First-principles data

[PBEsol] SnSiC2 (R3m): formation energy from the elements = 0.39 eV/atom